Computed values

Formula & Case & Theory & Remark & PL FWHM (0 K, hole capture, initial charge +2) [eV] \\
\hline
m-HfO$_{2}$ & Au$_{i}$ center, spin-polarized, total moment 0 μB at charge state +3 and 1 μB at charge state +2 & HISS & one charge is never the lowest (negative U); the host also self-traps holes; such values missed their lab check & 0.61 \\